Simulation summary

Formula  Symmetry  Case  Theory  Result
AlIn2N4Sc  #10  1:1 superlattice  LAK  computed band gap 1.6 eV
GeO8SiZr2  #6  -  rigid-ion Morse (force field)  volume 11 Å³ per atom
Al4MnNi3  #123  -  r²SCAN  density of states within about 0.4 eV of the Fermi level 0.441 states/eV per atom; spin polarisation near the Fermi level -0.76 %; largest spin moment on one atom 2.710 μB
SeTeW  -  sheet  PET-MAD-S 1.6+D3(BJ) (machine-learned potential)  formation energy -0.2 eV per atom